Task: estimate the r2SCAN meta-GGA result for TlAgHgF6 (P42nm).
Answer: N_6s(EF) of Tl in states/(eV·Tl atom) 0.006, N_6p(EF) of Tl in states/(eV·Tl atom) 0.002, N_4d(EF) of Ag in states/(eV·Ag atom) 0.54, N_5d(EF) of Hg in states/(eV·Hg atom) 0.004 and N_2p(EF) of F in states/(eV·F atom) 0.023

Q: What does r2SCAN meta-GGA give for LaPt2AuSi (P4/nmm)?
A: The hyperbolic spectral bandwidth Δ(ħω) is 0.00 eV and the mean imaginary part of the interband dielectric function from 800 to 2500 nm is 30.

Task: estimate the r2SCAN+rVV10 result for Ca3CdCl8 (R-3m).
Answer: electron eff. mass (ab plane) 0.46 m0 and effective electron mass in the c direction 0.75 m0

Q: What does r2SCAN shifted to the HSE06 gap give for Ca2CrN3 (P-1)?
A: The refractive index at 589 nm in a direction 8° from the a axis is 2.57, the RI (λ = 589 nm, close to the ac-plane normal) is 2.83 and the principal refractive index at 589 nm (axis nearly normal to the ab plane) is 3.21.